When PbAs2O6 (11-20) [P-31m] (film thickness 10.0 Å) is calculated with RPBE, the calculated Eg (direct) is 2.883 eV.